MoSiC2 [R3m], neutral O interstitial, 28-atom cell by PBE => largest displacement of a host atom 0.501 Å
Ag<sub>9</sub>Ga<sub>2</sub>Sn [P-3], neutral interstitial Sn, 36-atom cell by r²SCAN (remark: doubtful: the cell, or its vacuum, may be too small for this result) => largest displacement of a host atom 1.492 Å
wurtzite CdSe, neutral H interstitial, 36-atom cell by PBEsol => largest displacement of a host atom 0.539 Å
ε-TaN [P-62m], neutral O interstitial, 36-atom cell by PBE => largest displacement of a host atom 0.077 Å
wurtzite MgTe [P63mc], neutral H interstitial, 36-atom cell by r²SCAN => largest displacement of a host atom 0.710 Å
Hg4SeTe3 [R3m], neutral Hg interstitial, 32-atom cell by PBE => largest displacement of a host atom 0.826 Å
Ti<sub>5</sub>MoIr<sub>6</sub> [Pm], neutral H interstitial, 24-atom cell by PBEsol => largest displacement of a host atom 0.080 Å
TaMo<sub>3</sub>S<sub>8</sub> [Pmm2], neutral O interstitial, 24-atom cell by r²SCAN+D3(BJ) => largest displacement of a host atom 0.309 Å
PtGe<sub>2</sub> [Pnnm], neutral interstitial Pt, 24-atom cell by PBEsol => largest displacement of a host atom 0.594 Å
Sn<sub>2</sub>S<sub>2</sub>SeTe [P3m1], neutral interstitial S, 24-atom cell by PBE+D3(BJ) => largest displacement of a host atom 0.460 Å
Zr<sub>3</sub>GeO<sub>8</sub> [Cmmm], neutral H interstitial, 24-atom cell by PBEsol => largest displacement of a host atom 0.288 Å
GaAlSb<sub>2</sub> [Pm], neutral Li interstitial, 24-atom cell by PBEsol => largest displacement of a host atom 0.109 Å
PtNiCuAl3 [P4mm], neutral Al-on-Cu antisite, 24-atom cell by r²SCAN => largest displacement of a host atom 0.227 Å
TiNbAlC [P-6m2], neutral He interstitial, 32-atom cell by r²SCAN => largest displacement of a host atom 0.219 Å
Ge3Si [P3m1], neutral Cu interstitial, 36-atom cell by PBE => largest displacement of a host atom 0.032 Å
2H-TaS<sub>2</sub>, neutral H interstitial, 24-atom cell by PBE+D3(BJ) => largest displacement of a host atom 0.043 Å